[r2SCAN + spin-orbit coupling] calcium silver germanide CaAg2Ge2 (#139), r2SCAN-relaxed structure: ρ₀λ product along a (constant mean free path approximation) = 18.6 ×10⁻¹⁶ Ω m², ρ₀λ product along c (constant mean free path approximation) = 11.9 ×10⁻¹⁶ Ω m², resistivity-mean free path product ρλ in the constant-λ approximation (from the orientationally averaged conductivity) = 15.7 ×10⁻¹⁶ Ω m²
[r2SCAN + spin-orbit coupling] LuCuAs2 (P4/nmm), r2SCAN structure: ρ₀λ product along a (constant mean free path approximation) = 13.6 ×10⁻¹⁶ Ω m², ρ₀λ product along c (constant mean free path approximation) = 240 ×10⁻¹⁶ Ω m², resistivity-mean free path product ρλ in the constant-λ approximation (from the orientationally averaged conductivity) = 19.9 ×10⁻¹⁶ Ω m²
[LAK] orthorhombic Ni3Sb, crystal structure from r2SCAN, cell edges a, c, b in order of increasing length: ρ₀λ product along a (constant mean free path approximation) = 6.80 ×10⁻¹⁶ Ω m², resistivity–mean free path product for transport along b, constant-λ approximation = 11.3 ×10⁻¹⁶ Ω m², ρ₀λ product along c (constant mean free path approximation) = 8.70 ×10⁻¹⁶ Ω m², resistivity-mean free path product ρλ in the constant-λ approximation (from the orientationally averaged conductivity) = 8.56 ×10⁻¹⁶ Ω m²
[r2SCAN] yttrium iridium silicide YIr2Si2 (#139), r2SCAN-relaxed structure: ρ₀λ product along a (constant mean free path approximation) = 21.1 ×10⁻¹⁶ Ω m², ρ₀λ product along c (constant mean free path approximation) = 12.0 ×10⁻¹⁶ Ω m², resistivity-mean free path product ρλ in the constant-λ approximation (from the orientationally averaged conductivity) = 16.9 ×10⁻¹⁶ Ω m²
[HSE06] intermetallic BaPb (#63), r2SCAN-relaxed structure, c < a < b: ρ₀λ product along a (constant mean free path approximation) = 55.6 ×10⁻¹⁶ Ω m², resistivity–mean free path product for transport along b, constant-λ approximation = 180 ×10⁻¹⁶ Ω m², ρ₀λ product along c (constant mean free path approximation) = 40.4 ×10⁻¹⁶ Ω m², resistivity-mean free path product ρλ in the constant-λ approximation (from the orientationally averaged conductivity) = 62.1 ×10⁻¹⁶ Ω m²
[r2SCAN + spin-orbit coupling] B4 Cl5 La4 (#12), r²SCAN geometry, b < c < a setting: resistivity-mean free path product ρλ in the constant-λ approximation (from the orientationally averaged conductivity) = 99.8 ×10⁻¹⁶ Ω m²
[RPBE] L21 Cu2TiAl (remark: not checked against measurements): ρ₀λ product (constant mean free path approximation) = 11.8 ×10⁻¹⁶ Ω m²
[r2SCAN + spin-orbit coupling] 1T-TiSe2 (P-3m1), r2SCAN structure (remark: without dispersion, so weakly bound layers or chains may lie too far apart; it has a gap, or nearly one, in some functional, so may be no metal; the lattice has imaginary phonons at 295 K in one or more functionals): ρ₀λ product along a (constant mean free path approximation) = 66.2 ×10⁻¹⁶ Ω m², ρ₀λ product along c (constant mean free path approximation) = 394 ×10⁻¹⁶ Ω m², resistivity-mean free path product ρλ in the constant-λ approximation (from the orientationally averaged conductivity) = 91.6 ×10⁻¹⁶ Ω m²
[LAK] lithium germanide Li7Ge2 (#65), r2SCAN-relaxed structure, c < a < b: ρ₀λ product along a (constant mean free path approximation) = 62.8 ×10⁻¹⁶ Ω m², resistivity–mean free path product for transport along b, constant-λ approximation = 150 ×10⁻¹⁶ Ω m², ρ₀λ product along c (constant mean free path approximation) = 26.2 ×10⁻¹⁶ Ω m², resistivity-mean free path product ρλ in the constant-λ approximation (from the orientationally averaged conductivity) = 49.4 ×10⁻¹⁶ Ω m²
[r2SCAN + spin-orbit coupling] yttrium silver silicide YAgSi (#189), r2SCAN-relaxed structure: ρ₀λ product along a (constant mean free path approximation) = 149 ×10⁻¹⁶ Ω m², ρ₀λ product along c (constant mean free path approximation) = 60.0 ×10⁻¹⁶ Ω m², resistivity-mean free path product ρλ in the constant-λ approximation (from the orientationally averaged conductivity) = 99.7 ×10⁻¹⁶ Ω m²
[HSE06] intermetallic Rh4Pb5 (#69), structure optimized with r2SCAN, axes chosen so that c > b > a: ρ₀λ product along a (constant mean free path approximation) = 34.7 ×10⁻¹⁶ Ω m², resistivity–mean free path product for transport along b, constant-λ approximation = 33.9 ×10⁻¹⁶ Ω m², ρ₀λ product along c (constant mean free path approximation) = 19.4 ×10⁻¹⁶ Ω m², resistivity-mean free path product ρλ in the constant-λ approximation (from the orientationally averaged conductivity) = 27.3 ×10⁻¹⁶ Ω m²
[PBEsol] intermetallic YPtAl (#62), r2SCAN cell and atomic positions, with c > a > b: ρ₀λ product along a (constant mean free path approximation) = 16.6 ×10⁻¹⁶ Ω m², resistivity–mean free path product for transport along b, constant-λ approximation = 16.2 ×10⁻¹⁶ Ω m², ρ₀λ product along c (constant mean free path approximation) = 26.4 ×10⁻¹⁶ Ω m², resistivity-mean free path product ρλ in the constant-λ approximation (from the orientationally averaged conductivity) = 18.7 ×10⁻¹⁶ Ω m²
[LAK] intermetallic La2Zn5Pb (#63), crystal structure from r2SCAN, cell edges a, c, b in order of increasing length: ρ₀λ product along a (constant mean free path approximation) = 16.5 ×10⁻¹⁶ Ω m², resistivity–mean free path product for transport along b, constant-λ approximation = 57.4 ×10⁻¹⁶ Ω m², ρ₀λ product along c (constant mean free path approximation) = 31.6 ×10⁻¹⁶ Ω m², resistivity-mean free path product ρλ in the constant-λ approximation (from the orientationally averaged conductivity) = 27.4 ×10⁻¹⁶ Ω m²
[HSE06] Au2ScAl (Fm-3m), r2SCAN structure: ρ₀λ product (constant mean free path approximation) = 10.7 ×10⁻¹⁶ Ω m²
[r2SCAN] intermetallic PdBi (#194) (remark: not checked against measurements): ρ₀λ product along a (constant mean free path approximation) = 9.87 ×10⁻¹⁶ Ω m², ρ₀λ product along c (constant mean free path approximation) = 11.9 ×10⁻¹⁶ Ω m², (ρ₀λ)_avg, average over transport directions, constant mean free path = 10.5 ×10⁻¹⁶ Ω m²
[LAK] YWC2 (Pnma), r2SCAN structure, axes b < a < c: ρ₀λ product along a (constant mean free path approximation) = 35.6 ×10⁻¹⁶ Ω m², resistivity–mean free path product for transport along b, constant-λ approximation = 17.1 ×10⁻¹⁶ Ω m², ρ₀λ product along c (constant mean free path approximation) = 20.0 ×10⁻¹⁶ Ω m², resistivity-mean free path product ρλ in the constant-λ approximation (from the orientationally averaged conductivity) = 22.0 ×10⁻¹⁶ Ω m²